compound  case  functional  remark  result
vacancy-compensated Y-doped Pca2₁ ZrO2 (Y on 6.25% of cation sites, vacancies on 1.56% of O sites) with the dopants filling adjacent cation planes normal to b in turn  stress-free, Zr30Y2O63 cell, uniform polarization reversal with oxygen crossing the cation planes, through Pbcm  r2SCAN+rVV10  -  transition-state volume per cation 33.41 Å3; computed energy gap (at the transition state) 3.50 eV
gaseous CF3Br  name: bromotrifluoromethane  CCSD(T)//ωB97X-D3(BJ)  a structure keeps a stray imaginary mode  adiabatic ionisation potential (AIP) 11.37 eV